Computed values

MS2 run on HfSnS4 (Imma), Al substituting for Hf, 1 in 4 (remark: doubtful: it includes the strain energy of another functional's geometry) finished: energy of substitution = 2.7 eV
r²SCAN+rVV10 run on Ti2HfGeO8 (Cm, no. 8), Ti-site Bi (Bi(Ti)) (5-fold site), sublattice concentration 1/6 finished: energy of substitution = 7.8 eV
MACE-MPA-0 (machine-learned potential) run on In2Se (P63/mmc), Cd substituting for In, 1 in 16 finished: energy of substitution = 0.0 eV
HSE run on V3SiC (Cmcm, no. 63), C-site N (N(C)), sublattice concentration 1/6 finished: energy of substitution = -1.1 eV